Task: estimate the RPBE on r2SCAN+rVV10 geometries result for a T-phase (P4mm) KNbO₃ (001) layer between two grounded Ir (001) contacts (17 cation planes thick, ending in KO, fcc Ir strained to fit the film, abrupt single-domain model) (remark: the same calculation in HSE06 missed its lab check; carriers spilled into the film in r2SCAN+rVV10, so barriers and fields reflect a pinned band edge, not the interface).
Answer: electron injection barrier at the electrode from which the polarization points away 0.38 eV, electron SBH at the interface on the head side of the polarization vector -0.10 eV, hole Schottky barrier height with polarization pointing away from the interface 1.26 eV and EF − EV at the interface that the polarisation points towards 1.74 eV

Q: What does RPBE give for a 6-atom molybdenum nucleus on clean TiN(111) (Ti-terminated) (unreacted with the surface) (remark: the same calculation in r2SCAN+rVV10 missed its lab check; a larger cell may hold a lower, longer shape; the slab's magnetism may be an artefact)?
A: The energy of the heaped or upright form less the flat-lying form is 0.97 eV.

Task: estimate the harmonic transition-state theory on r2SCAN+rVV10//rev-vdW-DF2 result for scission of surface-bound CH₂NH₂ into surface-bound CH₂ and NH₂ on Mo(321) (remark: the same calculation in rev-vdW-DF2 missed its lab check on barriers).
Answer: log10 of the rate constant of the forward reaction in s⁻¹ at 200 °C 5.8, log10 of the rate constant of the forward reaction in s⁻¹ at 300 °C 7.1, log10 of the rate constant of the forward reaction in s⁻¹ at 400 °C 8.0 and 300 °C reverse rate constant per site at unit coverages, log10(k/s⁻¹) -5.6

Task: estimate the HSE06-D3(BJ)//r2SCAN+rVV10 with a ωB97M-V cluster correction result for the etch step (*O)3Si(CH3) + HF(g) + NH3(g) → (*O)2SiF(CH3) + *OH + NH3(g) (HF breaking the Si-O back bond, with NH3 as the proton's relay) on amorphous SiO₂ surface bearing 4.1 Si-CH₃ groups per square nanometer (at the Si that starts bonded to O at 1.62, O at 1.64, O at 1.67 and C at 1.85 Å, whose 1.62 Å bond breaks, 1.45 nm² cell) (remark: not checked against measurements; one patch of a glass that a learned potential made; one site of one small amorphous model).
Answer: simultaneous adsorption energy of both reactant molecules (below zero when bound) -1.02 eV

Task: estimate the RPBE//rev-vdW-DF2 result for dissociation of adsorbed SiCl₃F into adsorbed SiCl₂F and an adsorbed Cl atom on Ni-terminated δ-Ni₂Si(100) (axes b < a < c) (remark: not checked against measurements).
Answer: energy of reaction with all species adsorbed separately -0.97 eV

Task: estimate the ωB97M-V//ωB97X-D3(BJ) result for C₂H⁺ formation from gas-phase C₂HF (e⁻ + C₂HF → C₂H⁺ + F + 2e⁻) (parent molecule: fluoroacetylene).
Answer: thermochemical reaction threshold ΔE(0 K) 17.18 eV

Q: What does DFT (r2SCAN) give for a Zn atom (bonded to 4 O; 3.07 Å from the defect) at an O vacancy holding two H (charge 0; as two H on metals; the missing O was bonded to 2 Ga and 1 Zn; nearest metals Ga at 1.7 Å, Ga at 1.9 Å, Zn at 2.0 Å, Zn at 3.8 Å and In at 3.9 Å) in InGaZnO₄ (amorphous) (remark: not checked against measurements; a learned potential made the glass; with the core hole its sign may differ)?
A: The ΔEB(Zn 1s, initial state) with respect to the pristine-film Zn average is 0.22 eV and the initial-state zinc 1s core-electron binding energy minus that of the same atom without the defect is 0.07 eV.

Task: estimate the r2SCAN+rVV10 result for wurtzite AlN doped with 16.7% La on the cation sites (stress-free, one quasi-random Al40La8N48 cell).
Answer: mean in-plane Born effective charge of Al (plane normal to c) 2.60 e, mean Z*∥(Al), parallel to c 2.72 e, mean in-plane Born effective charge of La (plane normal to c) 3.82 e, mean Z*∥(La), parallel to c 3.98 e, mean in-plane Born effective charge of N (plane normal to c) -2.80 e and mean Z*∥(N), parallel to c -2.93 e

Q: What does rev-vdW-DF2 give for the band of the symmetric Hf-Cl stretch of Cl bonded to Hf (one mode per cell) at the reacting site after the step Si-H* + HfCl4 → Si-HfCl3* + HCl on Si(111) with each topmost Si atom capped by a single H (1.2 nm² cell) (remark: the product may have lower forms)?
A: The harmonic normal-mode frequency is 375 cm^-1.

Task: estimate the r2SCAN+rVV10 result for AlMe3 adsorbed on bare W(110) (coverage 0.88 per nm², intact) (remark: at best metastable, as a reacted form is lower in r2SCAN+rVV10).
Answer: adsorption-induced deformation energy of the surface 0.23 eV, E_def(adsorbate) 0.60 eV, E_int between the deformed adsorbate and surface -3.08 eV and nonlocal dispersion contribution to the adsorption energy -0.59 eV

Task: estimate the r2SCAN ΔSCF on r2SCAN+rVV10 geometries result for a Si atom (bonded to 4 Cl, and to N of the surface) of intact adsorbed SiCl4 on bare β-Si3N4(0001) (coverage 0.67 per nm²) (remark: not checked against measurements; the surface is metastable, as it has a lower form; at best metastable, as a reacted form is lower).
Answer: initial-state term of ΔEB(Si 2p3/2) relative to Si attached to 4 Cl in SiCl₄ gas 1.54 eV

Task: estimate the r2SCAN-D4//ωB97X-D3(BJ) result for gaseous PtCl2(CO) (name: carbonyldichloroplatinum) (remark: not checked against measurements).
Answer: IP_vert 9.60 eV, adiabatic ionisation potential (AIP) 9.56 eV, vertical electron affinity 2.44 eV, adiabatic electron affinity 3.19 eV and VDE of the anion 3.69 eV

Task: estimate the DLPNO-CCSD(T)/CBS//B3LYP-D4 plus ωB97M-V/SMD solvation with no outer waters result for the aqueous half-reaction [Pd(OH)4(H2O)2] + 2 H⁺ + 2 e⁻ ⇌ [Pd(OH)2(H2O)2] + 2 H2O (remark: the same calculation in ωB97M-V/SMD missed its lab check; the method's mean absolute error on like measurements is 0.29 V).
Answer: standard reduction potential vs. SHE 1.58 V

Q: What does DFT (r2SCAN) give for Cl bound to the Al vacancy in cubic Ni₃Al (#221) (Cl next to 12 Ni, including the vacancy's formation, Cl taken from HCl with release of H2, removed Al referred to the pure element) (remark: not checked against measurements; run without spin, though r2SCAN would give the crystal moments)?
A: The heat of solution without zero-point correction is 5.14 eV and the ZPE-corrected solution energy is 5.13 eV.

Q: What does ωB97M-V/SMD//B3LYP-D4 give for the TS1 structure for attack of HF on Sn(OH)₃-OSn(OH)₃ (a molecular model of SnO₂) leading to Sn–O cleavage in water (3 further explicit waters, etchant at 1 mol/L, a path on which the metal first binds the new group; at this point: Sn-F forms and 2 H transfers)?
A: The bond order (Wiberg) of the Sn–O linkage to the departing fragment is 0.37, the IAO partial charge of the central Sn is 1.97 e, the IAO charge on the leaving O is -0.85 e and the Wiberg index for the partially formed Sn-F bond is 0.05.

Q: What does r2SCAN + Landauer transport give for the bcc W(110)/fcc Al(111) interface (listed from the bottom up, matched at 14:15 surface cells, strained by up to 1.6%, each crystal's close-packed rows turned from the last one's by 11°) (remark: this method missed its lab check; an idealized interface)?
A: The AR is 2.13 fΩ m², the ⟨R⟩ for electrons impinging from the bottom W lead is 59.0 %, the electron reflection coefficient R (mean), top Al side incidence is 77.6 % and the ballistic Landauer conductance per unit area is 0.3205 ×10¹⁵ S/m².

Task: estimate the r2SCAN-D4//ωB97X-D3(BJ) result for an intermediate of the gas-phase reaction Ru(cyclo[CHCHCHCHN])(EtCp) + Si(NH2)4 → Ru(EtCp)(NH2) + Si(NH2)3(cyclo[NCHCHCHCH]) (singlet, whose only reacting bonds are the old Si-N and the new Ru-N; second reactant: a molecular model of an amino group; surface modeled: silicon nitride) (remark: not checked against measurements).
Answer: 298 K enthalpy referenced to the isolated reactants 65.3 kJ mol⁻¹

Task: estimate the DD-PBE0 result for interstitial H in a non-crystalline In-Ga-Zn mixed oxide (In:Ga:Zn = 2:1:2 by moles of metal) (161-atom sample no. 3) (remark: a learned potential made the glass; not checked against measurements).
Answer: position of the (+1/-1) defect level below the bottom of the conduction band (energetically most favourable site for each charge, hydride centres only at -1) -0.72 eV and defect level +1/-1 below EC (positive = below the CBM), with each charge state at its minimum-energy site -0.42 eV

Q: What does r2SCAN+rVV10 give for a self-supporting (010)-cut sheet of orthorhombic HfO₂ (polar space group Pmn2_1, No. 31) made up of 6 layers of cations (indexed on a 3.4 × 5.1 × 3.8 Å cell, bare) (remark: not checked against measurements)?
A: The surface energy per unit area (mean of both faces) is 1.31 J m-2, the energy difference E − Em (m: bulk monoclinic P21/c phase) is 462.3 meV per cation, the energy of the uncleaved crystal above the bulk monoclinic phase (space group P21/c) is 109.9 meV per cation and the magnitude of the vacuum-level offset between the two faces is 0.00 eV.

Task: estimate the ωB97M-V//ωB97X-D3(BJ) result for gaseous TiH2Cl2 (name: dichlorodihydridotitanium).
Answer: Ti 3d contribution to the orbital occupied by the extra electron at the optimized anion geometry 89 %, Cl 3p contribution to the orbital occupied by the extra electron at the optimized anion geometry 5 %, excess-electron orbital weight outside the occupied free-atom shells (relaxed anion) 6 % and root-mean-square radius of the excess electron's orbital at the optimized anion geometry 1.1 angstrom

Q: What does optB88-vdW//r2SCAN+rVV10 give for the reaction Hf(NMe2)4 → Hf(NMe2)3* + NMe2* (Hf(NMe2)4 = tetrakis(dimethylamido)hafnium) at a full inhibitor layer of hexafluoroacetylacetone (enol) (bound by Hhfac → C5HO2F6* + ½ H2; 2.5 per nm²) on clean (0001) surface of ruthenium (1.57 nm² cell) (remark: not checked against measurements; the inhibitors move aside, over an unknown barrier)?
A: The reaction energy with the products still adsorbed, referenced to the separated reactants is -0.12 eV.

Q: What does CCSD(T)//ωB97X-D3(BJ) give for the dissociative attachment of a free electron to GaH₃(C₂H₄) (gas phase, products GaH₂(C₂H₄)⁻ and H) (remark: not checked against measurements)?
A: The thermochemical reaction threshold ΔE(0 K) is 1.67 eV.

Q: What does ωB97M(2)//PBE0-D3(BJ) give for the gas-phase reaction Mo(OH)6 → Mo(OH)5 + OH (remark: not checked against measurements)?
A: The bond dissociation energy at 298 K (as an enthalpy) is 226.0 kJ mol⁻¹.

Q: What does optB88-vdW//rev-vdW-DF2 give for Al(N(CH₃)₂)2 on Al-terminated Al₃Ta(110) (remark: the same calculation in rev-vdW-DF2 missed its lab check)?
A: The ΔE_form (ref. Al(s), CH₄(g), NH₃(g), H₂(g)) is 1.12 eV.

Task: estimate the DFT (r2SCAN) result for a Ga atom (bonded to 4 O; 2.35 Å from the defect) at interstitial H (charge +1; as a hydroxyl; nearest metals Ga at 2.3 Å, In at 2.4 Å, Ga at 2.5 Å, Ga at 2.8 Å and In at 3.0 Å) in amorphous In-Ga-Zn oxide (In:Ga:Zn = 2:1:1) (remark: such values missed their lab check; a learned potential made the glass).
Answer: ⁷¹Ga quadrupolar coupling constant C_Q -14.9 MHz and electric field gradient asymmetry parameter 0.60

Task: estimate the r2SCAN-D4//ωB97X-D3(BJ) result for gaseous Ru(MeCp)H (name: hydrido(methylcyclopentadienyl)ruthenium) (remark: not checked against measurements; a ground state's spin is unsure).
Answer: adiabatic electron affinity 0.57 eV and VDE of the anion 0.80 eV

Task: estimate the r2SCAN ΔSCF on r2SCAN+rVV10 geometries result for a Cl atom (bonded to Al, and to Al of the surface; one of 2 alike) of intact adsorbed AlMeCl2 on NiAl(110) (clean surface) (coverage 1.08 per nm²) (remark: its lab check passed, but had no case like this).
Answer: Cl 2p3/2 binding energy (referenced to the Fermi level, calibrated to one measured line) 198.87 eV

Q: What does r2SCAN+rVV10 give for HfO₂:La (Pca2₁, 6.25% cation-site substitution, 1.56% of O sites vacant for charge balance) ((111) film at -3% biaxial strain, one quasi-random Hf30La2O63 cell, single domain, axis 1 the long one and 3 along the polarization as counted from fluorite) (remark: not checked against measurements)?
A: The e33 is -1.94 C/m2, the e31 is -1.10 C/m2, the e32 is -1.78 C/m2, the e15 is -0.09 C/m2 and the e24 is 0.73 C/m2.

Task: estimate the PBEsol ΔSCF on r2SCAN+rVV10 geometries result for a surface Al atom (bonded to F and 3 O; 1.6 Å below the adsorbate-free surface's top heavy atom) beside intact adsorbed AlEt3 on F/a-Al₂O₃ at 7.2 F atoms nm⁻² (coverage 0.90 per nm²) (remark: its lab check passed, but had no case like this; one small patch, and a learned potential made the glass; the surface is metastable, as it has a lower form; partly dissociated, with a bond stretched by over 18%; a bond of the surface opens).
Answer: ΔEB(Al 2p3/2) relative to the substrate line -0.07 eV

Q: What does PBEsol on r2SCAN geometries give for Ru migration by the vacancy mechanism in NiSi (Pnma) (on Ni's site, paired with a vacancy of Ni, axes b < a < c) (remark: not checked against measurements)?
A: The binding energy of the solute–vacancy pair (positive values mean binding) is 0.08 eV.

Q: What does RPBE//rev-vdW-DF2 give for the elementary step H₂O* + I* → HI* + OH* on Al/Sc-terminated Al₃Sc(111) (remark: not checked against measurements)?
A: The energy of reaction with all species adsorbed separately is 0.78 eV.

Q: What does PBE0-D3(BJ)//ωB97X-D3(BJ) give for the gas-phase dissociative ionization e⁻ + InMe(OAc) → InMe⁺ + OAc + 2 e⁻ (remark: not checked against measurements)?
A: The thermochemical reaction threshold ΔE(0 K) is 10.06 eV.